Simulation summary

- MoIrO5 (space group Amm2): r2SCAN meta-GGA (remark: doubtful: it includes the strain energy of another functional's geometry) formation energy per atom -1.42 eV/atom